Simulation summary

## bare (0001) face of low quartz (SiO$_2$) terminated by siloxane groups, reaction NH3 → NH2* + H* (dissociative adsorption), 1.44 nm² cell
HSE06-D3(BJ)//r²SCAN+rVV10 results
remark: another bond may react more easily; may be largely strain; one edge is a state of the slab's back
theoretical band gap of the thin slab with adsorbed products (surface states included): 6.78 eV

## anatase TiO$_2$(101) without adsorbates, reaction Ti(NMe2)3* → Ti(NMe2)2* + NMe2* (further dissociation; following Ti(NMe2)4 → Ti(NMe2)3* + NMe2*; the grafted Ti is bonded to three O of the surface), 1.16 nm² cell
HSE06-D3(BJ)//r²SCAN+rVV10 results
theoretical pre-reaction bandgap of the thin slab with surface states included: 2.28 eV
E$_{HOMO}$ − E$_{vac}$ of the slab before the reaction step: -5.46 eV
energy of the slab's lowest unoccupied state relative to the vacuum level before reaction: -3.18 eV
theoretical transition-state bandgap of the thin slab with surface states included: 2.26 eV
theoretical band gap of the thin slab with adsorbed products (surface states included): 2.32 eV

## Ge(111), with one H on each top Ge atom, etch step (*Ge)SiHF2 + HF(g) + H2O(g) → *GeH + H2O(g) + SiHF3(g) (HF breaking the last Si-Ge back bond, with H2O as the proton's relay), 1.25 nm² cell
r²SCAN+rVV10 results
remark: its k-points omit Γ, so the gap may be too wide
theoretical pre-reaction bandgap of the thin slab with surface states: 1.48 eV

## hydroxylated m-ZrO$_2$(001) (7.5 bridging OH nm⁻²), reaction O-Ta(NMe2)4* + H2O → O-Ta(NMe2)3(OH)* + HNMe2 (co-reactant's ligand exchange; following O-H* + Ta(NMe2)5 → O-Ta(NMe2)4* + HNMe2; the grafted Ta is bonded to two O of the surface), 1.07 nm² cell
HSE06-D3(BJ)//r²SCAN+rVV10 results
theoretical pre-reaction bandgap of the thin slab with surface states included: 3.59 eV
E$_{HOMO}$ − E$_{vac}$ of the slab before the reaction step: -5.26 eV
energy of the slab's lowest unoccupied state relative to the vacuum level before reaction: -1.68 eV

## single-layer hexagonal BN, reaction ZnEt2 → ZnEt* + Et* (dissociative adsorption), 1.35 nm² cell
HSE06-D3(BJ)//r²SCAN+rVV10 results
theoretical pre-reaction bandgap of the thin slab with surface states included: 6.08 eV
E$_{HOMO}$ − E$_{vac}$ of the slab before the reaction step: -7.00 eV
energy of the slab's lowest unoccupied state relative to the vacuum level before reaction: -0.93 eV
theoretical transition-state bandgap of the thin slab with surface states included: 5.10 eV
theoretical band gap of the thin slab with adsorbed products (surface states included): 4.87 eV

## otherwise hydrogen-terminated Si(001)-2×1 surface, reaction I* + H* → HI(g) (recombinative desorption) at neighbouring atoms of two dimers in one row (Si-I and Ge-H), 2.36 nm² cell
HSE06-D3(BJ)//r²SCAN+rVV10 results
remark: its k-points omit Γ, so the gap may be too wide
theoretical pre-reaction bandgap of the thin slab with surface states included: 2.40 eV
E$_{HOMO}$ − E$_{vac}$ of the slab before the reaction step: -5.72 eV
energy of the slab's lowest unoccupied state relative to the vacuum level before reaction: -3.31 eV
theoretical thin-slab band gap including surface states after the reaction and removal of any gaseous product: 1.42 eV
vacuum-aligned highest occupied eigenvalue of the slab in the final state without any gas-phase product: -5.29 eV
vacuum-aligned lowest empty level of the slab after reaction and purge of any gaseous product: -3.88 eV

## clean (11-20) AlN, neutral Mg atom on Al's site, 1.07 nm² cell
HSE06-D3(BJ)//r²SCAN+rVV10 results
remark: its electronic state is in doubt; its k-points omit Γ, so the gap may be too wide
theoretical gap of the thin slab with its surface states (with Mg in the fourth atomic layer): 0.54 eV
highest occupied level of the slab (with Mg in the fourth atomic layer, relative to vacuum): -5.83 eV
lowest unoccupied level of the slab (with Mg in the fourth atomic layer, relative to vacuum): -5.29 eV
theoretical gap of the thin slab with its surface states (with Mg in the fifth atomic layer): 0.36 eV
highest occupied level of the slab (with Mg in the fifth atomic layer, relative to vacuum): -6.58 eV
lowest unoccupied level of the slab (with Mg in the fifth atomic layer, relative to vacuum): -6.21 eV

## hydroxylated α-Al$_2$O$_3$ (0001) with a bridging OH density of 15.3 nm⁻², reaction O-H* + SiMeCl3 → O-SiMeCl2* + HCl (first ligand exchange), 1.37 nm² cell
HSE06-D3(BJ)//r²SCAN+rVV10 results
theoretical pre-reaction bandgap of the thin slab with surface states included: 5.65 eV
E$_{HOMO}$ − E$_{vac}$ of the slab before the reaction step: -6.32 eV
energy of the slab's lowest unoccupied state relative to the vacuum level before reaction: -0.67 eV
theoretical thin-slab band gap including surface states after the reaction and removal of any gaseous product: 5.90 eV
vacuum-aligned highest occupied eigenvalue of the slab in the final state without any gas-phase product: -6.79 eV
vacuum-aligned lowest empty level of the slab after reaction and purge of any gaseous product: -0.89 eV

## Si(110), with one H on each top Si atom, etch step (*Si)(*SiH)SiF2 + F2(g) → (*Si)SiF3 + *SiHF (F2 breaking the Si-Si chain bond; once the site has reacted with 1 HF), 1.25 nm² cell
HSE06-D3(BJ)//r²SCAN+rVV10 results
remark: its k-points omit Γ, so the gap may be too wide; the molecule's second half may instead land elsewhere or escape
theoretical thin-slab band gap including surface states with the products adsorbed: 2.50 eV

## β-Si$_3$N$_4$(0001) with OH and NH coverages of 6.0 and 6.0 nm⁻², etch step (*N)2(*NH)Si(OH) + HF(g) + H2O(g) → (*N)2(*NH)SiF + H2O(g) + H2O(g) (HF replacing OH, with H2O as the proton's relay), 1.50 nm² cell
HSE06-D3(BJ)//r²SCAN+rVV10 results
remark: one edge is a state of the slab's back; the surface is metastable, as it has a lower form
theoretical pre-reaction bandgap of the thin slab with surface states: 5.02 eV
E$_{HOMO}$ − E$_{vac}$ of the slab before reaction: -7.26 eV
slab LUMO energy vs. vacuum before the reaction step: -2.24 eV
theoretical thin-slab band gap including surface states after the reaction step and removal of any gaseous product: 4.99 eV
vacuum-aligned highest occupied level of the product slab, free of gaseous products: -7.23 eV
vacuum-aligned lowest unoccupied level of the product slab, free of gaseous products: -2.23 eV

## bare GaAs(110), etch step *GaF + F2(g) → *GaF-F + F (on 1 As), where F is shared with Ga (F2 splitting its F-F bond; once the site has reacted with 1 F2), 1.35 nm² cell
HSE06-D3(BJ)//r²SCAN+rVV10 results
remark: its k-points omit Γ, so the gap may be too wide
theoretical pre-reaction bandgap of the thin slab with surface states: 2.06 eV
E$_{HOMO}$ − E$_{vac}$ of the slab before reaction: -6.15 eV
slab LUMO energy vs. vacuum before the reaction step: -4.09 eV
theoretical thin-slab band gap including surface states with the products adsorbed: 2.00 eV

## clean GaP(001)-(2×4) mixed-dimer reconstruction, reaction H2O(g) → OH* + H* (dissociative adsorption; OH goes to the Ga atom and H to the P atom) at the two atoms of one dimer (bare Ga and bare P), 2.36 nm² cell
HSE06-D3(BJ)//r²SCAN+rVV10 results
remark: its k-points omit Γ, so the gap may be too wide
theoretical pre-reaction bandgap of the thin slab with surface states included: 1.94 eV
E$_{HOMO}$ − E$_{vac}$ of the slab before the reaction step: -5.05 eV
energy of the slab's lowest unoccupied state relative to the vacuum level before reaction: -3.12 eV
theoretical transition-state bandgap of the thin slab with surface states included: 1.95 eV
theoretical band gap of the thin slab with adsorbed products (surface states included): 1.88 eV

## single-layer MoS$_2$ with one upper-sublayer S vacancy per 16 upper-sublayer S atoms, etch step CF3I(g) → I and CF3, at the surface (CF3I breaking its C-I bond), 1.40 nm² cell
HSE06-D3(BJ)//r²SCAN+rVV10 results
remark: its k-points omit Γ, so the gap may be too wide
theoretical pre-reaction bandgap of the thin slab with surface states: 1.68 eV
E$_{HOMO}$ − E$_{vac}$ of the slab before reaction: -6.29 eV
slab LUMO energy vs. vacuum before the reaction step: -4.61 eV
theoretical thin-slab band gap including surface states with the products adsorbed: 1.47 eV

## a-Si$_2$N$_2$O (1.7 NH$_2$ nm⁻², 3.4 OH nm⁻², 3.4 NH nm⁻²), etch step (*N)(*O)2Si(NH2) + H2O(g) → (*O)2Si(NH2)(OH) + *NH (H2O breaking the Si-N back bond), at the Si that starts bonded to O at 1.63, O at 1.64, N at 1.71 and N at 1.72 Å, whose 1.72 Å bond breaks, 1.18 nm² cell
r²SCAN+rVV10 results
remark: its edge-sharing tetrahedra may be unusually reactive; one patch of a glass that a learned potential made; one site of one small amorphous model; the surface is metastable, as it has a lower form
theoretical thin-slab band gap including surface states with the products adsorbed: 4.15 eV

## SiC (4H polytype, (11-20) face, H-covered), reaction SiH4(g) + H* → SiH3* + H2(g) (exchange with a surface group; the molecule's Si atom gives one of its own H atoms to the leaving group, and takes the surface's) at a surface Si atom, 1.07 nm² cell
HSE06-D3(BJ)//r²SCAN+rVV10 results
remark: its k-points omit Γ, so the gap may be too wide
theoretical pre-reaction bandgap of the thin slab with surface states included: 4.53 eV
E$_{HOMO}$ − E$_{vac}$ of the slab before the reaction step: -5.99 eV
energy of the slab's lowest unoccupied state relative to the vacuum level before reaction: -1.46 eV
theoretical thin-slab band gap including surface states after the reaction and removal of any gaseous product: 4.52 eV
vacuum-aligned highest occupied eigenvalue of the slab in the final state without any gas-phase product: -6.12 eV
vacuum-aligned lowest empty level of the slab after reaction and purge of any gaseous product: -1.60 eV

## SiC (4H polytype, (11-20) face, H-covered), neutral P atom on C's site, 1.07 nm² cell
HSE06-D3(BJ)//r²SCAN+rVV10 results
remark: its k-points omit Γ, so the gap may be too wide
theoretical gap of the thin slab with its surface states (with P in the third atomic layer): 0.75 eV
highest occupied level of the slab (with P in the third atomic layer, relative to vacuum): -2.62 eV
lowest unoccupied level of the slab (with P in the third atomic layer, relative to vacuum): -1.87 eV
theoretical gap of the thin slab with its surface states (with P in the fourth atomic layer): 0.73 eV
highest occupied level of the slab (with P in the fourth atomic layer, relative to vacuum): -2.62 eV
lowest unoccupied level of the slab (with P in the fourth atomic layer, relative to vacuum): -1.89 eV

## clean (10-10) AlN, reaction Zn(C2H5)2(g) → ZnC2H5* + C2H5* (dissociative adsorption; ZnC2H5 goes to the N atom and C2H5 to the Al atom) at two bonded surface atoms (bare Al and bare N), 1.23 nm² cell
HSE06-D3(BJ)//r²SCAN+rVV10 results
remark: its k-points omit Γ, so the gap may be too wide
theoretical pre-reaction bandgap of the thin slab with surface states included: 4.16 eV
E$_{HOMO}$ − E$_{vac}$ of the slab before the reaction step: -6.32 eV
energy of the slab's lowest unoccupied state relative to the vacuum level before reaction: -2.16 eV
theoretical band gap of the thin slab with adsorbed products (surface states included): 3.97 eV

## hydroxylated MgO(111) slab bearing 13.1 bridging OH per nm², etch step *Mg + *OH + HCl(g) + H2O(g) → *Mg-Cl + H2O(g) + H2O(g) (HCl turning OH into H2O, with H2O as the proton's relay), 0.91 nm² cell
r²SCAN+rVV10 results
remark: the saddle covers only a later part of the step; the saddle may be that of another motion
theoretical transition-state bandgap of the thin slab with surface states: 3.26 eV

## (10-10) surface of GaN with one NH$_2$ bonded to each outermost gallium atom and one H to each outermost nitrogen atom, etch step *Ga + *NH + HCl(g) + H2O(g) → *Ga-Cl + *NH-H + H2O(g) (HCl splitting its H-Cl bond over Ga and NH, with H2O as the proton's relay), 0.99 nm² cell
HSE06-D3(BJ)//r²SCAN+rVV10 results
theoretical pre-reaction bandgap of the thin slab with surface states: 3.57 eV
E$_{HOMO}$ − E$_{vac}$ of the slab before reaction: -5.74 eV
slab LUMO energy vs. vacuum before the reaction step: -2.17 eV
theoretical thin-slab band gap including surface states after the reaction step and removal of any gaseous product: 3.58 eV
vacuum-aligned highest occupied level of the product slab, free of gaseous products: -6.32 eV
vacuum-aligned lowest unoccupied level of the product slab, free of gaseous products: -2.74 eV

## hydroxylated m-HfO$_2$(-111) slab carrying 2.3 terminal OH and 2.3 bridging OH groups per square nanometre, reaction O-H* + GeBr4 → O-GeBr3* + HBr (first ligand exchange), 1.31 nm² cell
HSE06-D3(BJ)//r²SCAN+rVV10 results
remark: other bonds change too
theoretical thin-slab band gap including surface states after the reaction and removal of any gaseous product: 4.68 eV
vacuum-aligned highest occupied eigenvalue of the slab in the final state without any gas-phase product: -7.82 eV
vacuum-aligned lowest empty level of the slab after reaction and purge of any gaseous product: -3.14 eV

## OH-covered a-InGaZnO$_4$ with 6.9 OH sites per nm², reaction O-H* + GaEt3 → O-GaEt2* + C2H6 (first ligand exchange), 1.16 nm² cell
HSE06-D3(BJ)//r²SCAN+rVV10 results
remark: one patch of a glass that a learned potential made
theoretical pre-reaction bandgap of the thin slab with surface states included: 3.00 eV
E$_{HOMO}$ − E$_{vac}$ of the slab before the reaction step: -6.69 eV
energy of the slab's lowest unoccupied state relative to the vacuum level before reaction: -3.68 eV
theoretical transition-state bandgap of the thin slab with surface states included: 2.85 eV
theoretical thin-slab band gap including surface states after the reaction and removal of any gaseous product: 2.63 eV
vacuum-aligned highest occupied eigenvalue of the slab in the final state without any gas-phase product: -6.44 eV

## (110) face of AlAs, otherwise bare, reaction CH3* → CH2* + H* (decomposition of an adsorbed fragment; the group's H moves to a surface Al atom that is two bonds from its site, and its C atom bonds to a surface As atom that is bonded to its site) at two bonded surface atoms (Al-CH3 and As-H), 1.36 nm² cell
HSE06-D3(BJ)//r²SCAN+rVV10 results
remark: its k-points omit Γ, so the gap may be too wide
theoretical pre-reaction bandgap of the thin slab with surface states included: 2.26 eV
E$_{HOMO}$ − E$_{vac}$ of the slab before the reaction step: -5.90 eV
energy of the slab's lowest unoccupied state relative to the vacuum level before reaction: -3.65 eV
theoretical transition-state bandgap of the thin slab with surface states included: 1.19 eV
theoretical band gap of the thin slab with adsorbed products (surface states included): 2.38 eV

## bare In0.5Ga0.5As(110), etch step CHF3(g) → CHF2 (on 1 As) + F (on 1 Ga) (CHF3 breaking its C-F bond), 1.46 nm² cell
HSE06-D3(BJ)//r²SCAN+rVV10 results
remark: its k-points omit Γ, so the gap may be too wide; the alloy is an ordered stand-in
theoretical pre-reaction bandgap of the thin slab with surface states: 1.97 eV
E$_{HOMO}$ − E$_{vac}$ of the slab before reaction: -5.54 eV
slab LUMO energy vs. vacuum before the reaction step: -3.56 eV
theoretical transition-state bandgap of the thin slab with surface states: 1.99 eV
theoretical thin-slab band gap including surface states with the products adsorbed: 2.00 eV